| Compound | Space group | Functional | Remark | Result |
|---|---|---|---|---|
| K2Mn7Fe4O20(OH)2 | Cm | r2SCAN+U | - | maximum local magnetic moment 3.95 μB; magnetization 0.34 T; lowest energy among non-FM spin configurations, referenced to FM -85 meV per magnetic atom |
| As3Mn3Mo | C2/m, monoclinic | r2SCAN+rVV10 | - | maximum local magnetic moment 3.70 μB; magnetization 0.00 T; abs(P(E_F)) 0.00 %; lowest energy among non-FM spin configurations, referenced to FM -44.1 meV per magnetic atom |
| Gd2O5Zn2 | Pbcn, orthorhombic | DFT (r2SCAN) | - | maximum local magnetic moment 6.82 μB; magnetization 0.00 T; lowest energy among non-FM spin configurations, referenced to FM -4 meV per magnetic atom |
| Ti2MoCr | R-3m | DFT (r2SCAN) | - | maximum local magnetic moment 2.89 μB; magnetization 0.00 T; abs(P(E_F)) 0.00 % |
| Ba2BiCoO5 | Ima2, orthorhombic | r2SCAN+U | - | maximum local magnetic moment 2.72 μB; magnetization 0.00 T; lowest energy among non-FM spin configurations, referenced to FM -6 meV per magnetic atom |
| FeIr | P63/mmc | DFT (r2SCAN) | - | maximum local magnetic moment 3.05 μB; magnetization 0.00 T; abs(P(E_F)) 0.00 %; lowest energy among non-FM spin configurations, referenced to FM -139 meV per magnetic atom |
| Mn24Pd5 | C2, monoclinic | DFT (r2SCAN) | - | maximum local magnetic moment 3.67 μB; magnetization 0.00 T; abs(P(E_F)) 0.00 % |
| Co2CuGe2 | Pmma, orthorhombic | DFT (r2SCAN) | - | maximum local magnetic moment 0.76 μB; magnetization 0.16 T; abs(P(E_F)) 0.00 %; lowest energy among non-FM spin configurations, referenced to FM 8.2 meV per magnetic atom |
| BiO4Os | Cmcm, orthorhombic | hybrid DFT (HSE06) | - | maximum local magnetic moment 1.09 μB; magnetization 0.00 T |
| Si2SmTc2 | I4/mmm, tetragonal | DFT (r2SCAN) | 4f moments left out; the magnetic order is undecided | maximum local magnetic moment 0.34 μB; magnetization 0.11 T; abs(P(E_F)) 8 %; lowest energy among non-FM spin configurations, referenced to FM 3 meV per magnetic atom |
| CoFe3Ir2 | P-3m1, trigonal | DFT (r2SCAN) | - | maximum local magnetic moment 3.29 μB; magnetization 2.01 T; abs(P(E_F)) 64 %; lowest energy among non-FM spin configurations, referenced to FM 85 meV per magnetic atom |
| TiMo2S4 | C2/m | DFT (r2SCAN) | - | maximum local magnetic moment 0.95 μB; magnetization 0.00 T; abs(P(E_F)) 0.00 %; lowest energy among non-FM spin configurations, referenced to FM -23 meV per magnetic atom |
| CCrMoTa | P4/nmm, tetragonal | DFT (r2SCAN) | - | maximum local magnetic moment 2.96 μB; magnetization 0.00 T; abs(P(E_F)) 0.00 % |
| Ni3O8P2 | R-3m, rhombohedral | r2SCAN+U | - | maximum local magnetic moment 1.72 μB; magnetization 0.00 T; lowest energy among non-FM spin configurations, referenced to FM -6 meV per magnetic atom |
| FeO4Os | P-42_1m, tetragonal | DFT (r2SCAN) | - | maximum local magnetic moment 3.72 μB; magnetization 0.00 T; lowest energy among non-FM spin configurations, referenced to FM -83 meV per magnetic atom |
| AlAs3Mn3 | C222_1, orthorhombic | r2SCAN+rVV10 | - | maximum local magnetic moment 4.15 μB; magnetization 0.00 T |
| CuO3Sc | R3c, rhombohedral | r2SCAN+U | - | maximum local magnetic moment 0.89 μB; magnetization 0.00 T; lowest energy among non-FM spin configurations, referenced to FM -146.3 meV per magnetic atom |
| Li2CaCrC2H2 | P6_3/mmc, hexagonal | DFT (r2SCAN) | - | maximum local magnetic moment 1.32 μB; magnetization 0.00 T; abs(P(E_F)) 0.00 %; lowest energy among non-FM spin configurations, referenced to FM -73.5 meV per magnetic atom |
| Nb4Se8Ti | P6_3/mmc, hexagonal | r2SCAN+rVV10 | the magnetic order is undecided | maximum local magnetic moment 0.49 μB; magnetization 0.00 T; abs(P(E_F)) 0.00 % |
| Co2NiO6Sn | Pc, monoclinic | r2SCAN+U+rVV10 | - | maximum local magnetic moment 1.64 μB; magnetization 0.25 T; lowest energy among non-FM spin configurations, referenced to FM 19 meV per magnetic atom |
| Ga2MnMoRu3Ti | Cmme, orthorhombic | DFT-PBEsol | - | maximum local magnetic moment 1.23 μB; magnetization 0.10 T; abs(P(E_F)) 79 %; lowest energy among non-FM spin configurations, referenced to FM 30 meV per magnetic atom |
| Cu2NiS6W | P2_1, monoclinic | r2SCAN+rVV10 | - | maximum local magnetic moment 1.14 μB; magnetization 0.00 T; abs(P(E_F)) 0.00 % |
| Fe3Pd2Rh3 | R-3m, rhombohedral | DFT (r2SCAN) | - | maximum local magnetic moment 3.48 μB; abs(P(E_F)) 74 % |
| N12NaSr5Ti4V2 | P4mm, tetragonal | DFT (r2SCAN) | - | maximum local magnetic moment 0.39 μB; magnetization 0.00 T; abs(P(E_F)) 0.00 %; lowest energy among non-FM spin configurations, referenced to FM -7 meV per magnetic atom |